Computed values

Formula  Space group  Functional  Result
Cl₄H₂Mn  C2/m, monoclinic  r²SCAN+U+rVV10  nearest-neighbour bond length d(H–Cl) 1.33 Å; nearest-neighbour bond length d(Mn–Cl) 2.50 Å
CoGaMnTa  F4̄3m, cubic  r²SCAN  nearest-neighbour bond length d(Mn–Ga) 2.55 Å; nearest-neighbour bond length d(Ta–Co) 2.55 Å
Zr3TaSe8  R-3m  r²SCAN+rVV10  nearest-neighbour bond length d(Ta–Se) 2.61 Å; nearest-neighbour bond length d(Zr–Se) 2.68 Å
Cu₂InS₂Se  Cc, monoclinic  r²SCAN  nearest-neighbour bond length d(Cu–S) 2.27 Å; nearest-neighbour bond length d(Cu–Se) 2.44 Å; nearest-neighbour bond length d(In–S) 2.47 Å
Ce2PuN4  Pbam  r²SCAN  nearest-neighbour bond length d(Ce–N) 2.24 Å; nearest-neighbour bond length d(Pu–N) 2.26 Å
Li₄O₆PtSi  C2, monoclinic  r²SCAN  nearest-neighbour bond length d(Si–O) 1.80 Å; nearest-neighbour bond length d(Pt–O) 2.01 Å; nearest-neighbour bond length d(Li–O) 2.02 Å
Cr₃MnO₁₆P₄  Pm, monoclinic  r²SCAN+U  nearest-neighbour bond length d(P–O) 1.51 Å; nearest-neighbour bond length d(Mn–O) 1.85 Å; nearest-neighbour bond length d(Cr–O) 1.91 Å
Se₆SnTa₃  P6₃/mcm, hexagonal  r²SCAN  nearest-neighbour bond length d(Ta–Se) 2.59 Å; nearest-neighbour bond length d(Sn–Se) 2.95 Å
MnNpO₈Sc₂  Cmmm, orthorhombic  r²SCAN  nearest-neighbour bond length d(Mn–O) 1.89 Å; nearest-neighbour bond length d(Np–O) 2.00 Å; nearest-neighbour bond length d(Sc–O) 2.03 Å
TaNbSe3  Ama2  r²SCAN+rVV10  nearest-neighbour bond length d(Ta–Se) 2.54 Å; nearest-neighbour bond length d(Nb–Se) 2.56 Å
TlNbV2O8  Pnma  r²SCAN  nearest-neighbour bond length d(V–O) 1.62 Å; nearest-neighbour bond length d(Nb–O) 1.96 Å; nearest-neighbour bond length d(Tl–O) 2.66 Å
AlNa₃O₈V₂  P3̄m1, trigonal  r²SCAN  nearest-neighbour bond length d(V–O) 1.65 Å; nearest-neighbour bond length d(Al–O) 1.90 Å; nearest-neighbour bond length d(Na–O) 2.18 Å
Hf₂N₄NiSr  Cmcm, orthorhombic  r²SCAN  nearest-neighbour bond length d(Ni–N) 1.92 Å; nearest-neighbour bond length d(Hf–N) 2.12 Å; nearest-neighbour bond length d(Sr–N) 2.57 Å
ScZnZr₄  C2/c, monoclinic  r²SCAN  nearest-neighbour bond length d(Zr–Zn) 2.81 Å; nearest-neighbour bond length d(Sc–Zn) 2.90 Å
AuHfPdSc  F4̄3m, cubic  r²SCAN  nearest-neighbour bond length d(Hf–Pd) 2.90 Å; nearest-neighbour bond length d(Sc–Au) 2.90 Å; nearest-neighbour bond length d(Sc–Pd) 2.90 Å
Ba₂O₆OsTl  C2/m, monoclinic  r²SCAN  nearest-neighbour bond length d(Os–O) 1.86 Å; nearest-neighbour bond length d(Ba–O) 2.63 Å; nearest-neighbour bond length d(Tl–O) 2.63 Å